We ran BEEF-vdW on Pd3Cu2In2 (#12) and found that its energy of formation is -0.31 eV per atom.
We ran r2SCAN on La2Pd4In3Si (#115) and found that its energy of formation is -0.74 eV per atom.